Ti₅Fe₇Sb₄ (P4̄3m) by r2SCAN meta-GGA -> atomic volume 14.4 Å3/atom
CsSnBi (C222₁) by r2SCAN meta-GGA -> atomic volume 43.6 Å3/atom
VFeCoBe (F4̄3m) by r2SCAN meta-GGA -> atomic volume 10.0 Å3/atom
Ta₂Mo₃N₂ (I4/mmm) by r2SCAN meta-GGA -> atomic volume 12.8 Å3/atom